Computed values

Ga1 N6 Sc3 Y2 (R3), at the lattice parameters of Sc3In2GaN6
functional: DFT (PBE)
mean nearest-neighbor separation: 2.061 Å
average distance from the Y site to its 4 nearest neighbors: 2.236 Å